* zincblende boron phosphide, +1% uniaxial strain along [110]: LDA elastic strain energy 1.344 meV/atom, uniaxial stress (+ tensile, − compressive) 3.704 GPa